Crystal & Symmetry & Case & Method & Remark & Result \\
\hline
VPt$_{2}$S$_{6}$ & P$\bar{3}$m1 & - & r²SCAN+rVV10 & - & electronic density of states near the Fermi level (within about 0.4 eV) 0.316 states/eV per atom; spin polarization ratio near the Fermi energy 72.81 %; maximum site-projected spin moment 1.337 μ_B \\
RuO2 & P42/mnm & N substituting for O, 6.25% N & PBEsol & - & electronic density of states near the Fermi level (within about 0.4 eV) 0.670 states/eV per atom \\
Ta3Mo & Fm-3m & neutral Mo-on-Ta antisite (next to 4 Mo and 4 Ta), 32-atom cell & r2SCAN & - & electronic density of states near the Fermi level (within about 0.4 eV) 1.033 states/eV per atom \\
Mg6YTi & P4/mmm & neutral Ti-on-Y antisite, 32-atom cell & PBEsol & - & electronic density of states near the Fermi level (within about 0.4 eV) 0.842 states/eV per atom; spin polarization ratio near the Fermi energy 1.41 %; total magnetization of the cell 7.856 μ_B; maximum site-projected spin moment 1.205 μ_B \\
Hf$_{6}$MnP$_{2}$ & P$\bar{6}$2m & - & LDA & - & electronic density of states near the Fermi level (within about 0.4 eV) 0.840 states/eV per atom; maximum site-projected spin moment 0.003 μ_B \\
TiCuAl$_{4}$ & I4/mmm & neutral Cu vacancy, calculated in a cell of 24 atoms & r2SCAN & - & electronic density of states near the Fermi level (within about 0.4 eV) 0.759 states/eV per atom \\
Ca$_{6}$Ti$_{11}$SbO$_{24}$ & Cm & - & HSE06 & - & electronic density of states near the Fermi level (within about 0.4 eV) 0.243 states/eV per atom \\
Zr$_{6}$B$_{3}$N$_{2}$ & C2/m & - & revTPSS & - & electronic density of states near the Fermi level (within about 0.4 eV) 0.446 states/eV per atom \\
Zr$_{3}$TaS$_{8}$ & R$\bar{3}$m & - & r²SCAN+D3(BJ) & - & electronic density of states near the Fermi level (within about 0.4 eV) 0.305 states/eV per atom \\
Ni$_{5}$Si & Pmmn & neutral B interstitial, calculated in a cell of 24 atoms & LDA & - & electronic density of states near the Fermi level (within about 0.4 eV) 1.006 states/eV per atom; total magnetization of the cell 0.000 μ_B; maximum site-projected spin moment 0.000 μ_B \\
WTiSiGe$_{3}$ & C2 & - & r2SCAN & - & electronic density of states near the Fermi level (within about 0.4 eV) 0.360 states/eV per atom \\
Cr$_{31}$Sb & I$\bar{4}$m2 & - & HSE06 & - & electronic density of states near the Fermi level (within about 0.4 eV) 0.458 states/eV per atom \\
Sr$_{4}$Zn & I4/mmm & Cu substituting for Zn, 1 out of 5 & AM05 & - & electronic density of states near the Fermi level (within about 0.4 eV) 0.908 states/eV per atom \\
Zr$_{6}$NbC$_{7}$ & R$\bar{3}$m & neutral Zr vacancy (site 1 of 3), calculated in a cell of 42 atoms & HSE12 & doubtful: the cell's symmetry or starting geometry may have kept it from a lower structure & electronic density of states near the Fermi level (within about 0.4 eV) 0.198 states/eV per atom \\
U4Re7Si6 & Im-3m & Ga substituting for Si, 1 in 12 & HSEsol & - & electronic density of states near the Fermi level (within about 0.4 eV) 0.486 states/eV per atom \\
δ-Pd2Al3 & P-3m1 & W substituting for Al (6-fold site), 5.56% W & r2SCAN & - & electronic density of states near the Fermi level (within about 0.4 eV) 0.349 states/eV per atom \\
Mg8Bi & I4/mmm & neutral Mg vacancy (next to 2 Bi and 10 Mg), 72-atom cell & HSE06 & doubtful & electronic density of states near the Fermi level (within about 0.4 eV) 0.349 states/eV per atom \\
YRu$_{2}$Zn$_{2}$C & P4/mmm & neutral Y vacancy, calculated in a cell of 24 atoms & r2SCAN & - & electronic density of states near the Fermi level (within about 0.4 eV) 0.481 states/eV per atom \\
BaSrRhGe & R3m & Hf substituting for Sr, 1 out of 7 & SG4 & - & electronic density of states near the Fermi level (within about 0.4 eV) 0.886 states/eV per atom \\
BaLaCuO4 & I4mm & neutral Cu vacancy, 35-atom cell & HSE06 & - & electronic density of states near the Fermi level (within about 0.4 eV) 0.165 states/eV per atom \\
Rb$_{2}$TcCl$_{6}$ & Fm$\bar{3}$m & - & r2SCAN & - & electronic density of states near the Fermi level (within about 0.4 eV) 0.869 states/eV per atom \\
RuAgSn$_{4}$ & Fmmm & As substituting for Sn, 1 out of 16 & PBEsol & - & electronic density of states near the Fermi level (within about 0.4 eV) 0.357 states/eV per atom \\
Co$_{2}$PdAu$_{5}$Ni$_{6}$ & C2 & - & r2SCAN & - & electronic density of states near the Fermi level (within about 0.4 eV) 0.916 states/eV per atom; spin polarization ratio near the Fermi energy -65.29 %; maximum site-projected spin moment 2.062 μ_B \\
Y$_{8}$Pt$_{3}$PSe$_{4}$ & R$\bar{3}$m & Co substituting for Pt, 1 out of 6 & HSE06 & - & electronic density of states near the Fermi level (within about 0.4 eV) 0.523 states/eV per atom \\